calcium carbodiimide (#166) | r²SCAN+U, at the ground state's structure | estimated energy gap from the Eu²⁺ 5d level to the bottom of the conduction band: 0.52 eV